First-principles data

reaction cyclo[C(CH2CH3)(Si)CHCHCHCH]* → (EtCp)* + Si* on Si-terminated IrSi(011) (axes b < a < c) by harmonic transition-state theory on RPBE//rev-vdW-DF2 => log10 of the forward rate constant in s⁻¹ (200 °C) 6.9, log10 of the forward rate constant in s⁻¹ (300 °C) 8.0, log10 of the forward rate constant in s⁻¹ (400 °C) 8.8, log10 of the backward rate constant in s⁻¹ (300 °C, per site at unit coverages) 6.1
the reaction Al(N(CH3)2)Cl2* → AlCl2* + N(CH3)2* on Al-terminated Al3Ta(110) by harmonic transition-state theory on r²SCAN+rVV10//rev-vdW-DF2 (remark: the same calculation in rev-vdW-DF2 missed its lab check on barriers) => log10 of the forward rate constant in s⁻¹ (200 °C) 0.5, log10 of the forward rate constant in s⁻¹ (300 °C) 2.8, log10 of the forward rate constant in s⁻¹ (400 °C) 4.4, log10 of the backward rate constant in s⁻¹ (300 °C, per site at unit coverages) 8.5, log10 of the reaction probability per collision from the gas (300 °C) 0.0
dissociation of adsorbed N2H4 into 2 adsorbed NH2 on Mo(110) at a F precoverage of 7.1 nm⁻², 1.12 nm² cell by harmonic transition-state theory on optB88-vdW//rev-vdW-DF2 (remark: the same calculation in rev-vdW-DF2 missed its lab check on clean surfaces' barriers; the layer rearranges into a higher form than its reference, and a lower one may exist) => log10 of the forward rate constant in s⁻¹ (200 °C) 9.8, log10 of the forward rate constant in s⁻¹ (300 °C) 10.5, log10 of the forward rate constant in s⁻¹ (400 °C) 11.0, log10 of the backward rate constant in s⁻¹ (300 °C, per site at unit coverages) -8.2
surface reaction CHCCHC_ads → CHCCH_ads + C_ads over Ir(111) by harmonic transition-state theory on r²SCAN+rVV10//rev-vdW-DF2 (remark: the same calculation in rev-vdW-DF2 missed its lab check on barriers) => log10 of the forward rate constant in s⁻¹ (200 °C) -4.2, log10 of the forward rate constant in s⁻¹ (300 °C) -1.1, log10 of the forward rate constant in s⁻¹ (400 °C) 1.0, log10 of the backward rate constant in s⁻¹ (300 °C, per site at unit coverages) -1.1
CH3CH(CH3)NC(CH3)NC(CH2)CH3* → CH3CH(CH2)NC(CH3)NC(CH2)CH3* + H* on Cu(111) by harmonic transition-state theory on optB88-vdW//rev-vdW-DF2 (remark: the same calculation in rev-vdW-DF2 missed its lab check on barriers) => log10 of the forward rate constant in s⁻¹ (200 °C) -1.1, log10 of the forward rate constant in s⁻¹ (300 °C) 1.2, log10 of the forward rate constant in s⁻¹ (400 °C) 2.9, log10 of the backward rate constant in s⁻¹ (300 °C, per site at unit coverages) 7.1
reaction between adsorbed cyclo[C(C(CH2)2)CH(O)CHC(C)CHCH] and adsorbed O that yields adsorbed cyclo[C(C(CH)(CH2))CH(O)CHC(C)CHCH] and OH on Ru(0001) by harmonic transition-state theory on RPBE//rev-vdW-DF2 => log10 of the forward rate constant in s⁻¹ (200 °C, per site at unit coverages) -6.4, log10 of the forward rate constant in s⁻¹ (300 °C, per site at unit coverages) -3.0, log10 of the forward rate constant in s⁻¹ (400 °C, per site at unit coverages) -0.5, log10 of the backward rate constant in s⁻¹ (300 °C, per site at unit coverages) 4.2
the reaction CH3N(CH2)CH2CH2N(CH3)CH3* → CH3N(CH2)CH2CHN(CH3)CH3* + H* on Co/Si-terminated CoSi(100) by harmonic transition-state theory on optB88-vdW//rev-vdW-DF2 (remark: the same calculation in rev-vdW-DF2 missed its lab check on barriers) => log10 of the forward rate constant in s⁻¹ (200 °C) 4.3, log10 of the forward rate constant in s⁻¹ (300 °C) 6.2, log10 of the forward rate constant in s⁻¹ (400 °C) 7.6, log10 of the backward rate constant in s⁻¹ (300 °C, per site at unit coverages) 7.0
the reaction Rh(PF3)3* → Rh(PF3)2* + PF3* on Rh(111) by harmonic transition-state theory on optB88-vdW//rev-vdW-DF2 (remark: the same calculation in rev-vdW-DF2 missed its lab check on barriers; a bond is so stretched that an adsorbate may be little more than its pieces; the path may not begin at the reactant's pose; no saddle, as the path falls straight to the products) => log10 of the forward rate constant in s⁻¹ (200 °C) 12.8, log10 of the forward rate constant in s⁻¹ (300 °C) 12.8, log10 of the forward rate constant in s⁻¹ (400 °C) 12.7
decomposition of adsorbed AlH(N(CH3)2) to adsorbed Al(N(CH3)2) and an adsorbed hydrogen atom on the Al/Ir-terminated (110) surface of IrAl by harmonic transition-state theory on r²SCAN+rVV10//rev-vdW-DF2 (remark: the same calculation in rev-vdW-DF2 missed its lab check on barriers; a bond is so stretched that an adsorbate may be little more than its pieces) => log10 of the forward rate constant in s⁻¹ (200 °C) 11.9, log10 of the forward rate constant in s⁻¹ (300 °C) 12.2, log10 of the forward rate constant in s⁻¹ (400 °C) 12.4
reaction of adsorbed TiF4 with adsorbed AlH3 to give adsorbed AlH3F and adsorbed TiF3 on Al-terminated γ-TiAl(110) by harmonic transition-state theory on rev-vdW-DF2 (remark: this method missed its lab check on barriers) => log10 of the forward rate constant in s⁻¹ (200 °C, per site at unit coverages) 7.3, log10 of the forward rate constant in s⁻¹ (300 °C, per site at unit coverages) 8.3, log10 of the forward rate constant in s⁻¹ (400 °C, per site at unit coverages) 9.0
Al(N(CH3)2)(Me-amd)(ads) → Al(N(CH3)2)(ads) + Me-amd(ads) on NiAl(110) (Al/Ni termination), Me-amd: N,N'-dimethylacetamidinate by harmonic transition-state theory on rev-vdW-DF2 (remark: this method missed its lab check on barriers; the saddle has no imaginary mode on a rigid slab; DFT didn't follow the whole path) => log10 of the forward rate constant in s⁻¹ (200 °C) 0.9, log10 of the forward rate constant in s⁻¹ (300 °C) 2.7, log10 of the forward rate constant in s⁻¹ (400 °C) 4.0, log10 of the backward rate constant in s⁻¹ (300 °C, per site at unit coverages) 10.6
CH3CH(CH)NCHCNC(CH2)CH2* → CH3CH(C)NCHCNC(CH2)CH2* + H* on Ni(111) by harmonic transition-state theory on RPBE//rev-vdW-DF2 => log10 of the forward rate constant in s⁻¹ (200 °C) 8.1, log10 of the forward rate constant in s⁻¹ (300 °C) 9.0, log10 of the forward rate constant in s⁻¹ (400 °C) 9.6, log10 of the backward rate constant in s⁻¹ (300 °C, per site at unit coverages) 7.0